Gd₃GaO [Pnma, no. 62], temperature: 300 | Boltzmann equation in r2SCAN | mean fractional phonon linewidth ⟨Γ/ω⟩ at room temperature from r²SCAN: 2.3 % | relative coherence contribution to the lattice thermal conductivity at room temperature (BTE, r2SCAN): 7.60 %
SrCdF₄ [I4₁/a, no. 88] | Boltzmann equation in r2SCAN | mean fractional phonon linewidth ⟨Γ/ω⟩ at room temperature from r²SCAN: 9.8 %